DFT results

Q: What does DFT-PBEsol give for the (110) ZnMn2V surface in P4/mmm, #123 (6.2 Å thick film) (remark: doubtful)?
A: The net moment is 0.97 μB/atom.

Q: What does DFT-PBEsol give for GaBa5 in P4/mmm, #123?
A: The energy of formation is -0.11 eV/atom.

Q: What does hybrid DFT (HSE06) give for the (10-10) Zn4Au3Rh2 surface in P-3m1, #164 (7.4 Å thick film) (remark: doubtful)?
A: The density of states within about 0.2 eV of the Fermi level is 0.274 states/eV per atom.

Q: What does DFT (r2SCAN) give for a neutral native calcium interstitial in SnCuCa in P31m, #157 (27-atom supercell, elemental reference states) (remark: doubtful: the cell, or its vacuum, may be too small for this result)?
A: The defect formation energy is 2.19 eV.

Task: estimate the DFT-PBEsol result for the (10-10) Ni2W surface in P6/mmm, #191 (10.5 Å thick film).
Answer: density of states within about 0.2 eV of the Fermi level 0.935 states/eV per atom

Task: estimate the DFT (r2SCAN) result for Ba4Ag3Ga in Pmm2.
Answer: lattice constant a 4.756 Å, lattice constant b 4.949 Å and lattice constant c 12.30 Å

Task: estimate the DD-r²SCANH result for a niobium-for-silicon substitution in CdI2-type SiS2 (Nb doping level: 6.25%) (remark: doubtful: the cells may differ in a second way, such as a distortion that only some of them made, so their differences needn't come from the stated change).
Answer: theoretical widest gap near the Fermi level 1.294 eV and theoretical gap between filled and empty levels 1.294 eV

Task: estimate the DFT (LDA) result for a neutral interstitial hydrogen atom in Ag3Au12Pd in P4/mmm, #123 (32-atom supercell, elemental reference states) (remark: doubtful: it includes the strain energy of another functional's geometry).
Answer: defect formation energy -0.02 eV

Task: estimate the HISS result for a film, in (110) orientation, of ZnIrMnTi (thickness ≈ 8 Å, Ta substituted for the outermost Ti).
Answer: theoretical band gap 0.00 eV

Q: What does optB88-vdW give for an antimony-for-tungsten substitution (next to 6 Se) in MoW3Se3Te5 in P3m1, #156 (1 of 9 replaced) (remark: doubtful: it includes the strain energy of another functional's geometry)?
A: The substitution energy is 2.38 eV.

Task: estimate the r²SCAN+D3(BJ) result for a sheet of RhTeBr in P21/m (4 layers).
Answer: electron affinity 5.61 eV

Task: estimate the EAM (force field) result for AuPt3 in Pm-3m, #221.
Answer: volume 16.1 Å³/atom

Q: What does DFT (r2SCAN) give for ZnAu2CuBa4 in Cm, #8?
A: The energy of formation is -0.43 eV/atom.

Task: estimate the DFT (r2SCAN) result for a neutral vanadium-on-palladium antisite (14-fold site) in Pd4V3 in P6/mmm, #191 (28-atom cell, Pd-rich growth conditions).
Answer: defect formation energy 0.97 eV

Q: What does DFT-PBEsol give for the (010) surface of Pt3Si in C2/m (7.8 Å film)?
A: The surface energy is 2.03 J/m2.

Q: What does OFR2 give for BaAg3In4 in P4/mmm?
A: The energy of formation is -0.25 eV/atom.

Q: What does DFT (r2SCAN) give for a neutral germanium-on-silicon antisite in GeSiC3 in Cm, #8 (50-atom supercell)?
A: The mean outward shift of the defect site's first shell of neighbours is 0.072 Å and the largest shift of a host atom is 0.094 Å.

Q: What does r²SCAN+D3(BJ) give for In3Se4 in C2/m, #12?
A: The lattice constant a is 6.917 Å, the lattice constant b is 4.000 Å, the lattice constant c is 12.98 Å, the density is 6.204 g/cm³, the mean distance to the nearest neighbour is 2.721 Å and the mean distance from Se to its 3 nearest neighbours is 2.737 Å.

Q: What does DFT (r2SCAN) give for a neutral aluminum monovacancy in AlCu2Y3 in P4/mmm, #123 (24-atom supercell)?
A: The mean outward shift of the defect site's first shell of neighbours is -0.020 Å and the largest shift of a host atom is 0.047 Å.

Task: estimate the DFT (r2SCAN) result for a neutral interstitial fluorine atom in SnGe2 in Pmm2, #25 (24-atom supercell).
Answer: density of states within about 0.4 eV of the Fermi level 0.119 states/eV per atom

Q: What does MACE-MPA-0 (machine-learned potential) give for In substituting for Al in HfTi2Al4 in I4/mmm (1 in 16)?
A: The substitution energy is 0.64 eV.

Task: estimate the hybrid DFT (HSE06) result for Ni3CuY2Ge4 in P-4m2, #115.
Answer: density of states within about 0.4 eV of the Fermi level 0.317 states/eV per atom

Q: What does SevenNet-l3i5+D3(BJ) (machine-learned potential) give for the (11-20) surface of BaOsF6 in R-3m (3.8 Å film)?
A: The surface energy is 0.38 J/m2.

Q: What does DFT (LDA) give for an iridium-for-molybdenum substitution in D019 Co3Mo in P63/mmc, #194 (1 of 6 replaced) (remark: doubtful: it includes the strain energy of another functional's geometry)?
A: The substitution energy is 0.96 eV.

Q: What does DFT (r2SCAN) give for a neutral Y-on-Pd antisite (site 1 of 3) in Y2Pd4Ga3Ge in P-4m2 (30-atom cell)?
A: The density of states within about 0.4 eV of the Fermi level is 0.464 states/eV per atom.

Q: What does PBEsol+DMFT give for ZnCo3Sc4 in P4/mmm, #123?
A: The largest lasting moment of a d shell in the paramagnet is 0.276 μB and the largest instantaneous moment of a d shell is 1.452 μB.

Q: What does DFT-PBEsol give for a calcium-for-yttrium substitution (site 2 of 3) in ZnY5Mg4 in P4/mmm, #123 (Ca doping level: 5%)?
A: The density of states within about 0.4 eV of the Fermi level is 1.006 states/eV per atom.

Q: What does DFT-PBEsol give for AlRu2Nb2 in C2/m, #12?
A: The volume is 16.0 Å³/atom.

Task: estimate the SG4 result for the (100) surface of Y3Sc7 in C2/m (8.3 Å film).
Answer: density of states within about 0.2 eV of the Fermi level 2.182 states/eV per atom

Q: What does hybrid DFT (HSE06) give for Mn substituting for Ni in Sc3Ru2Ni in P4/mmm (1 in 4)?
A: The density of states within about 0.4 eV of the Fermi level is 0.365 states/eV per atom, the spin polarisation near the Fermi level is -4.18 %, the net spin moment of the cell is 3.782 μB and the largest spin moment on one atom is 4.148 μB.

Q: What does PBEsol+DMFT give for a nitrogen-for-carbon substitution in V2TiC2 in Immm, #71 (N doping level: 12.5%)?
A: The largest lasting moment of a d shell in the paramagnet is 0.116 μB and the largest instantaneous moment of a d shell is 1.771 μB.

Task: estimate the DFT (r2SCAN) result for the (001) surface of BeTlBr3 in C2/m (10.8 Å film).
Answer: ionization energy 6.89 eV